When Ga2SiO5 (Pnnm) is calculated with HSE06, the formation energy per atom is -2.31 eV atom⁻¹.

When NaCa4B3N6 (Im-3m, no. 229) is calculated with r2SCAN, the formation energy per atom is -1.28 eV atom⁻¹.